With HSE06+D3(BJ), we obtain for a V_O–H complex near the a-Al$_{2}$O$_{3}$/1L-MoS$_{2}$ interface (1.5 Å into the amorphous Al2O3 from interface 1) (remark: one site in one model; includes a wider rearrangement of the stack; a lower structure may be missing; not checked against measurements) a binding energy (positive if bound) relative to a free H atom (Fermi level at the CBM of monolayer MoS2) of 2.57 eV.
Calculations on As_Si + H near the HfO$_{2}$/SiO$_{2}$/Si$_{0.75}$Ge$_{0.25}$(001) interface, Si$_{0.75}$Ge$_{0.25}$ pseudomorphically strained to Si (3.1 Å into the Si0.75Ge0.25 from interface 1, the upper (001) face of Si0.75Ge0.25 against SiO2) with DFT (r2SCAN) (remark: one site in one model; the passivant doesn't stay bonded at the defect; not checked against measurements) yield a binding energy (positive if bound) relative to a free H atom (Fermi level at the VBM of Si0.75Ge0.25) of 1.31 eV, a binding energy (positive if bound) relative to a free H atom (Fermi level at mid-gap of Si0.75Ge0.25) of 1.60 eV and a binding energy (positive if bound) relative to a free H atom (Fermi level at the CBM of Si0.75Ge0.25) of 1.88 eV.
Calculations on defect complex of W_Ga and H near the interface of amorphous HfO$_{2}$ on amorphous InGaZnO$_{4}$ (6.1 Å into the amorphous InGaZnO4 from interface 1) with DFT (r2SCAN) (remark: one site in one model; includes a wider rearrangement of the stack; an unsure charge correction; not checked against measurements) yield a binding energy (positive if bound) relative to a free H atom (charge +3 before and after) of 1.95 eV, a binding energy (positive if bound) relative to a free H atom (Fermi level at the VBM of amorphous InGaZnO4) of 4.70 eV, a binding energy (positive if bound) relative to a free H atom (Fermi level at mid-gap of amorphous InGaZnO4) of 3.95 eV and a binding energy (positive if bound) relative to a free H atom (Fermi level at the CBM of amorphous InGaZnO4) of 3.19 eV.
Calculations on a Si dangling bond (backed by two Si and one Ge, a model of the Pb1 centre) with added H near the interface of SiO$_{2}$ on fully strained Si$_{0.75}$Ge$_{0.25}$(001) (a$_{∥}$ = a_Si) (1.0 Å into the Si0.75Ge0.25 from interface 1) with HISS (remark: one site in one model; a lower structure may be missing; the same calculation in HSE06 missed its lab check) yield a binding energy (positive if bound) relative to a free H atom (charge 0 before and after) of 3.39 eV, a binding energy (positive if bound) relative to a free H atom (Fermi level at the VBM of Si0.75Ge0.25) of 3.39 eV, a binding energy (positive if bound) relative to a free H atom (Fermi level at mid-gap of Si0.75Ge0.25) of 3.39 eV and a binding energy (positive if bound) relative to a free H atom (Fermi level at the CBM of Si0.75Ge0.25) of 3.33 eV.
With hybrid DFT (HSE06), we obtain for P on Si's site with added H near the interface of nitrided SiO2 on the polar faces of 4H-SiC (0.7 Å into the 4H-SiC from interface 1, the Si face, (0001), of 4H-SiC against nitrided SiO2) (remark: one site in one model; not checked against measurements) a binding energy (positive if bound) relative to a free H atom (Fermi level at the VBM of 4H-SiC) of 3.22 eV, a binding energy (positive if bound) relative to a free H atom (Fermi level at mid-gap of 4H-SiC) of 2.71 eV and a binding energy (positive if bound) relative to a free H atom (Fermi level at the CBM of 4H-SiC) of 4.28 eV.
With HISS, we obtain for O on N's site with added H near the interface of pseudomorphic Al0.25Ga0.75N on GaN(0001) (3.4 Å into the Al0.25Ga0.75N from interface 1, the Ga face, (0001), of GaN against Al0.25Ga0.75N) (remark: one site in one model; not checked against measurements) a binding energy (positive if bound) relative to a free H atom (charge +1 before and after) of -0.61 eV and a binding energy (positive if bound) relative to a free H atom (Fermi level at the CBM of GaN) of 1.47 eV.
Calculations on C on Ga's site with added H near the interface of Al2O3 on cation-terminated In0.5Ga0.5As(001) (2.9 Å into the In0.5Ga0.5As from interface 1, the upper cation-terminated (001) face of In0.5Ga0.5As against Al2O3) with hybrid DFT (HSE06) (remark: one site in one model; includes a wider rearrangement of the stack; not checked against measurements) yield a binding energy (positive if bound) relative to a free H atom (charge +1 before and after) of 2.59 eV.
Calculations on the oxygen-vacancy–hydrogen complex near the interface of m-HfO$_{2}$(001) grown on a-SiO$_{2}$ (0.8 Å into the monoclinic HfO2 from interface 2) with DFT (r2SCAN) (remark: one site in one model; the defect moves or rebonds away from this site; the passivant doesn't stay bonded at the defect; includes a wider rearrangement of the stack; its depth differs with its charge; not checked against measurements) yield a binding energy (positive if bound) relative to a free H atom (Fermi level at the VBM of monoclinic HfO2) of 4.45 eV.
With DFT (r2SCAN), we obtain for nitrogen substituting for silicon with added hydrogen close to the interface between Si$_{3}$N$_{4}$ and Si(001) (9.0 Å into the Si from interface 2) (remark: one site in one model; the passivant doesn't stay bonded at the defect; not checked against measurements) a binding energy (positive if bound) relative to a free H atom (charge 0 before and after) of 3.01 eV, a binding energy (positive if bound) relative to a free H atom (Fermi level at the VBM of Si) of 3.01 eV, a binding energy (positive if bound) relative to a free H atom (Fermi level at mid-gap of Si) of 3.01 eV and a binding energy (positive if bound) relative to a free H atom (Fermi level at the CBM of Si) of 2.88 eV.
With hybrid DFT (HSE06), we obtain for defect complex of N_O and H near the interface of amorphous SiO$_{2}$ on amorphous InGaZnO$_{4}$ (3.0 Å into the amorphous InGaZnO4 from interface 1) (remark: one site in one model; includes a wider rearrangement of the stack; an unsure charge correction; the passivant doesn't stay bonded at the defect; not checked against measurements) a binding energy (positive if bound) relative to a free H atom (charge +5 before and after) of 2.97 eV, a binding energy (positive if bound) relative to a free H atom (Fermi level at the VBM of amorphous InGaZnO4) of 5.69 eV and a binding energy (positive if bound) relative to a free H atom (Fermi level at mid-gap of amorphous InGaZnO4) of 4.38 eV.
Calculations on defect complex of C_O and H near the interface of amorphous HfO$_{2}$ on amorphous In$_{2}$O$_{3}$ (6.4 Å into the amorphous In2O3 from interface 1) with HISS (remark: one site in one model; includes a wider rearrangement of the stack; an unsure charge correction; its depth differs with its charge; not checked against measurements) yield a binding energy (positive if bound) relative to a free H atom (Fermi level at the VBM of amorphous In2O3) of 6.16 eV, a binding energy (positive if bound) relative to a free H atom (Fermi level at mid-gap of amorphous In2O3) of 4.68 eV and a binding energy (positive if bound) relative to a free H atom (Fermi level at the CBM of amorphous In2O3) of 3.20 eV.
Calculations on defect complex of C_O and H near the interface of amorphous HfO$_{2}$ on amorphous InGaZn$_{4}$O$_{7}$ (6.2 Å into the amorphous InGaZn4O7 from interface 1) with HISS (remark: one site in one model; includes a wider rearrangement of the stack; an unsure charge correction; not checked against measurements) yield a binding energy (positive if bound) relative to a free H atom (charge +5 before and after) of 3.68 eV, a binding energy (positive if bound) relative to a free H atom (charge +4 before and after) of 0.59 eV, a binding energy (positive if bound) relative to a free H atom (Fermi level at the VBM of amorphous InGaZn4O7) of 5.73 eV, a binding energy (positive if bound) relative to a free H atom (Fermi level at mid-gap of amorphous InGaZn4O7) of 4.03 eV and a binding energy (positive if bound) relative to a free H atom (Fermi level at the CBM of amorphous InGaZn4O7) of 2.33 eV.
Calculations on an As vacancy with added H near the interface of Al2O3 on In-terminated InAs(001) (2.0 Å into the InAs from interface 1, the upper cation-terminated (001) face of InAs against Al2O3) with DFT (r2SCAN) (remark: one site in one model; a nearby site is lower; a lower state of another sort isn't counted; includes a wider rearrangement of the stack; the defect moves or rebonds away from this site; its depth differs with its charge; not checked against measurements) yield a binding energy (positive if bound) relative to a free H atom (charge +1 before and after) of 1.24 eV, a binding energy (positive if bound) relative to a free H atom (Fermi level at the VBM of InAs) of 1.78 eV, a binding energy (positive if bound) relative to a free H atom (Fermi level at mid-gap of InAs) of 1.78 eV and a binding energy (positive if bound) relative to a free H atom (Fermi level at the CBM of InAs) of 1.78 eV.
Calculations on a •N≡Ga2Al dangling bond with an added H, near the interface of Si$_{3}$N$_{4}$ on polar-face Al$_{0.25}$Ga$_{0.75}$N (1.0 Å into the Al0.25Ga0.75N from interface 2, the N face, (000-1), of Al0.25Ga0.75N against Si3N4) with hybrid DFT (HSE06) (remark: one site in one model; the defect moves or rebonds away from this site; a lower structure may be missing; not checked against measurements) yield a binding energy (positive if bound) relative to a free H atom (Fermi level at mid-gap of Al0.25Ga0.75N) of 3.45 eV and a binding energy (positive if bound) relative to a free H atom (Fermi level at the CBM of Al0.25Ga0.75N) of 1.59 eV.
Calculations on (V_O + H) near the interface of amorphous Al$_{2}$O$_{3}$ with overlying orthorhombic Hf$_{0.5}$Zr$_{0.5}$O$_{2}$(100) (0.0 Å into the amorphous Al2O3 from interface 1) with HISS (remark: one site in one model; a lower structure may be missing; the passivant doesn't stay bonded at the defect; its depth differs with its charge; not checked against measurements) yield a binding energy (positive if bound) relative to a free H atom (charge +2 before and after) of 1.20 eV, a binding energy (positive if bound) relative to a free H atom (Fermi level at the VBM of orthorhombic Hf0.5Zr0.5O2) of 6.47 eV and a binding energy (positive if bound) relative to a free H atom (Fermi level at mid-gap of orthorhombic Hf0.5Zr0.5O2) of 3.25 eV.
Calculations on an As vacancy with added H near the interface of Al2O3 on As-terminated GaAs(001) (0.7 Å into the GaAs from interface 1, the upper As-terminated (001) face of GaAs against Al2O3) with HISS (remark: one site in one model; includes a wider rearrangement of the stack; the defect moves or rebonds away from this site; its depth differs with its charge; not checked against measurements) yield a binding energy (positive if bound) relative to a free H atom (charge -1 before and after) of 2.88 eV, a binding energy (positive if bound) relative to a free H atom (Fermi level at mid-gap of GaAs) of 3.08 eV and a binding energy (positive if bound) relative to a free H atom (Fermi level at the CBM of GaAs) of 2.88 eV.